Calculated properties

Calculations on Mg8VO9 (space group I4/mmm) with HSE06 yield a theoretical bandgap of 2.49 eV.